| formula | system | functional | remark | initial-state O 1s binding-energy shift (relative to its element's mean in the defect-free film) [eV] | initial-state O 1s binding-energy shift (relative to the same atom without the defect) [eV] |
|---|---|---|---|---|---|
| amorphous InGaZnO4 (cooled at 270 K/ps) | O atom (bonded to 2 In and 2 Zn; 2.84 Å from the defect) at an O vacancy (charge +2; the missing O was bonded to 2 Ga and 1 Zn; nearest metals Ga at 2.1 Å, Ga at 2.7 Å, Zn at 2.7 Å, Ga at 3.4 Å and Zn at 3.9 Å) | r²SCAN | not checked against measurements; a learned potential made the glass; without the cell's charged background, about 0.2 eV higher per unit of positive charge; with the core hole its sign may differ | -0.32 | 0.36 |